{"compound": "β-Si3N4", "space_group": "P63/m", "system": "Re on Si's site, charge +2, spin 1/2, about Cs symmetry, nucleus: Si with 4 N at 1.70 to 1.78 Å, 3.03 Å from the atom with the most spin, mean of 2 alike", "method": "r2SCAN on HSE06 geometries", "remark": "the isotropic part lacks core polarization", "isotropic HFCC of ²⁹Si [MHz]": -26.1, "anisotropic HF interaction constant b for ²⁹Si (defined by A∥ = a + 2b) [MHz]": -2.62}
{"compound": "Si–O bond-breaking reaction of the OH⁻ anion with the titanium silicate cluster Si(OH)3-OTi(OH)3 in water", "system": "3 added explicit waters, c(etchant) = 1 mol/L, along the associative path", "method": "LC-ωPBE-D3(BJ)/SMD//B3LYP-D4", "remark": "this method missed its lab check; the change with temperature is unreliable; the metal has fewer neighbors than in many solids, so may react far more easily than its film; the metal may hold too few waters; forms with a further bridge, which can be much lower, were left out", "log10 of the Eyring rate constant per bond (s⁻¹) at 80 °C and 1 M etchant": 3.2}
{"compound": "β-Ga2O3", "space_group": "C2/m", "system": "Zr on Ga's site next to a vacancy of Ga, on the Ga site with 4 O neighbours at a mean 1.84 Å and the Ga site with 4 O neighbours at a mean 1.84 Å, net spin 2 μB at charge +2 and 1 μB at charge +1", "method": "DFT-r2SCAN", "remark": "the same atoms are lower as another defect; one charge is never the lowest (negative U); the spin is unsure; the pair isn't bound at some charges; such values missed their lab check", "ΔE_rel at q = +1, initial geometry q = +2 [eV]": 2.18}
{"compound": "elemental silicon (Si)", "space_group": "P63/mmc", "system": "hexagonal-diamond structure, in tension along [10-10], other stresses relaxed", "method": "DFT-r2SCAN", "E (small strain) [GPa]": 183}
{"compound": "amorphous Ga-Zn-O with Ga:Zn = 1:2", "system": "O atom (bonded to 1 Ga and 3 Zn; 2.95 Å from the defect) at an O vacancy holding two H (charge +2; as one H on metal and a hydroxyl; the missing O was bonded to 1 Ga and 3 Zn; nearest metals Ga at 1.7 Å, Zn at 2.3 Å, Zn at 2.8 Å, Zn at 3.0 Å and Zn at 3.4 Å)", "method": "HSE06 on r2SCAN geometries", "remark": "such values missed their lab check; a learned potential made the glass", "C_Q(¹⁷O) [MHz]": -3.99}
{"compound": "clean rutile TiO2(110) slab", "system": "ordered monolayer of the sulfonic acid C10H5F17O3S (R-SO3H → RSO3* + H*, R = 1H,1H,2H,2H-perfluorodecyl, H* on a surface anion), molecular coverage 2.61 nm⁻², 1 per periodic cell", "method": "rev-vdW-DF2", "remark": "this kind of calculation missed its lab check; sensitive to the slab's thickness", "coating thickness t (highest atom of the surface before coating to highest atom of the monolayer, H ignored) [angstrom]": 11.5}
{"compound": "ferroelectric orthorhombic hafnium dioxide", "system": "Ta–Y defect pair (Ta_Hf–Y_Hf), charge +1, spin 1/2, about C1 symmetry, nucleus: Y with 8 O at 2.18 to 3.04 Å, part of the defect, 2.37 Å from the atom with the most spin", "method": "DD-PBE0 on HSE06 geometries", "remark": "the electron may be partly the host's own", "local spin population from Voronoi analysis [electrons]": -0.002}
{"compound": "amorphous In-Ga oxide (In:Ga = 2:1)", "system": "O atom (neighbours Ga at 1.95 Å (which has 5 O), In at 2.13 Å (6 O), In at 2.16 Å (6 O), In at 2.22 Å (6 O)), defect-free, quenched sample 7", "method": "HSE06 ΔSCF on r2SCAN geometries", "remark": "not checked against measurements; a learned potential made the glass", "ΔE_B(O 1s) with respect to the pristine-film O average [eV]": 0.19}
{"compound": "ordered Hf0.5Zr0.5O2", "space_group": "P21", "system": "Mn-on-Hf substitution (Mn_Hf), ordered alloy", "method": "DFT-HSE06", "remark": "less sure for a partly filled d or f shell; a charge may not be stable; the carriers may be the host's own; the host's gap may be too narrow; this method missed its lab check", "(+2/+1) double donor level above the valence band [eV]": 0.31, "(+2/+1) double donor level below the conduction band [eV]": 5.43}
{"compound": "bare Ni(111)", "system": "ordered monolayer of the phosphonic acid C11H23O3P (R-PO(OH)2 → RPO3H* + ½ H2, R = undec-10-enyl), 4.81 molecules per nm², 1 per cell", "method": "optB88-vdW on rev-vdW-DF2 geometries", "remark": "this kind of calculation missed its lab check; such changes were mostly too negative; noisy by about 0.05 eV", "work function shift ΔΦ on coating [eV]": -0.89}
{"compound": "amorphous InGaZnO4 surface with 6.9 OH groups per nm²", "system": "band of the Ga-O stretch of OH bonded to Ga and Mo (one mode per cell) at the reacting site before the step O-H* + O-MoO2Cl* → (O)2MoO2* + HCl (earlier: MoO2Cl2 binds at O-H and loses Cl as HCl), simulation cell of 1.2 nm²", "method": "DFT-PBEsol", "remark": "one small patch, and a learned potential made the glass", "average length of the bonds undergoing the stretching vibration [angstrom]": 1.856}
{"compound": "OH-covered SiO2 (101) surface (α-cristobalite model) with 4.9 (Si-O)3Si-OH groups per nm²", "system": "etch step (*O)3Si(OH) + HF(g) + NH3(g) → (*O)3SiF + H2O(g) + NH3(g) (HF replacing OH, with NH3 as the proton's relay), cell area 1.63 nm²", "method": "RPBE//r2SCAN+rVV10", "remark": "r2SCAN+rVV10 missed its lab check on barriers; a higher saddle may lie on the way; other bonds change too; the saddle covers only a later part of the step", "activation barrier relative to the adsorbed state [eV]": 1.19, "overall energy barrier, desorption included (largest energy rise from any state to any later state) [eV]": 1.19}
{"compound": "reaction SiF* → F* + Si* on Si-terminated NbSi2(10-12) precovered with 13.7 Si per nm²", "system": "A = 1.53 nm²", "method": "r2SCAN+rVV10//rev-vdW-DF2", "remark": "not checked against measurements; the surface itself rearranges; the layer has a lower arrangement that the search missed", "surface reaction energy ΔE, each adsorbate in its own cell [eV]": -0.36}
{"compound": "Sb_2 cluster on monolayer MoTe2", "system": "prior to any reaction with the substrate", "method": "DFT-PBEsol", "remark": "the same calculation in r2SCAN+rVV10 missed its lab check", "energy of the heaped or upright form relative to the flat-lying form [eV]": 0.05}
{"compound": "S substituting for Ni at the coincidence interface of Si-terminated NiSi2(111) with Si-terminated 3C-SiC(111)", "system": "one solute atom per 1.13 nm², matched at 9:13 surface cells, rotated by 13.9°, SiC strained by 2.9% and 2.9%", "method": "RPBE", "remark": "the same calculation in r2SCAN missed its lab check; an idealized interface, with no sites tried inside the SiC; the conductor would break within itself first", "solute-induced change in the work of separation per solute atom in the Rice-Wang model, solute on the NiSi2 side after fracture (negative = embrittling) [eV]": -1.33}
{"compound": "alpha-Al2O3", "space_group": "R-3c", "system": "F on O's site next to Y on Al's site, charge +1, atom: O with 3 Al at 1.84 to 1.94 Å and 1 Y at 2.28 Å, 2.3 Å from the defect", "method": "DFT-r2SCAN", "O Bader charge q (ground state) [e]": -1.62, "change in O Bader charge relative to the perfect crystal [e]": 0.05}